DFT results

Formula  Space group  Functional  Formation energy [eV per atom]
Ga₂BAlN₃P  Pm, #6  RPA@r2SCAN  -0.7
In₃PtLa  I4mm, #107  GGA-PBEsol  -0.6
Ga₂Ca₂O₅  Fmmm, #69  SevenNet-l3i5 (machine-learned potential)  -2.4
Sn₂BaTl₂Te₄  C2/m, #12  MACE-MPA-0 (machine-learned potential)  -0.6
PdTe3Se2  P2/m  HSE  -0.2
Cu₂CoCa  R3m, #160  r2SCAN+rVV10  0.1
AuPt₂Y₂Ca  I4mm, #107  OFR2  -1.0
TiTaN₂  P-62m, #189  r²SCAN  -1.4